Simulation summary

1. MgGeF4 (C2): r2SCAN and r2SCAN+rVV10 highest infrared-active longitudinal optical mode frequency 634 1/cm